Computed values

According to DFT-PBE, an isolated sheet of InTe has an electron affinity of 3.5 eV. At the DFT-HSE06 level, the SrCdSnH₂ (112̄0) surface (#156) (film 14.2 angstroms in thickness) shows an electron affinity of 3.7 eV. At the DFT (LDA) level, the (0001) surface of α-quartz SiO2 (P3221) (9.1 Å film) shows an electron affinity of 5.0 eV. Measurements on SiO2 (amorphous) find an electron affinity of 0.9 eV (300 K, approximate). At the DFT (LDA) level, an isolated sheet of SnPtS₂Se₂ (#12) (1-layer slab) shows an electron affinity of 4.9 eV.